DFT results

γ'-MoC (P63/mmc), vanadium dopant on a Mo site (site 1 of 2), 1 in every 16 substituted by r2SCAN → lattice constant a 2.911 Å, lattice constant c 11.32 Å, mean distance from the doped site to its 6 nearest neighbours 2.165 Å, change in volume per atom -0.619 %